Within DFT-HSE06, LaZrP2 [R-3m] (remark: doubtful: it includes the strain energy of another functional's geometry) is found to have a formation energy of -1.64 eV atom⁻¹. monoclinic NaLiTi2S4 [P2/m] (1/1 superlattice) was studied in DFT-r2SCAN, where its average distance from Na to its 6 nearest neighbors equals 2.728 Å and its average distance from Li to its 6 nearest neighbors equals 2.695 Å.